Compound, Method, Remark, Thermochemical reaction threshold ΔE(0 K) [eV]
dissociative electron attachment to gas-phase Ag(OH) giving OH⁻ and Ag, CCSD(T)//ωB97X-D3(BJ), not checked against measurements, 0.61
MoF2⁺ + NH2⁻ channel in the electron-impact ion-pair dissociation of gas-phase MoF2(NH2), r²SCAN-D4//ωB97X-D3(BJ), not checked against measurements, 12.02
gas-phase dissociative ionization e⁻ + InMe2(SMe) → InMe2⁺ + SMe + 2 e⁻, PBE0-D3(BJ)//ωB97X-D3(BJ), not checked against measurements, 8.87
gas-phase dissociative electron attachment e⁻ + pyridazine → C4H3N2⁻ (SMILES [c]1ccnnc1) + H, r²SCAN-D4//ωB97X-D3(BJ), not checked against measurements, 2.92
electron-impact cracking of Rh(SiH3)(CO)2 gas to Rh(SiH3)(CO)⁺ + CO + 2e⁻, PBE0-D3(BJ)//ωB97X-D3(BJ), not checked against measurements, 9.41
electron-impact ion-pair formation from gas-phase CoH(CO)2 producing CoH(CO)⁻ and CO⁺, r²SCAN-D4//ωB97X-D3(BJ), not checked against measurements; the double hybrid and the other functionals disagree, 13.74
the gas-phase dissociative electron attachment e⁻ + RuBr → Ru⁻ + Br, CCSD(T)//ωB97X-D3(BJ), not checked against measurements; an atom's spin-orbit lowering may be too small, 2.15
the gas-phase dissociative electron attachment e⁻ + RhCl4 → RhCl3⁻ + Cl, PBE0-D3(BJ)//ωB97X-D3(BJ), not checked against measurements; a ground state's spin is unsure, -2.07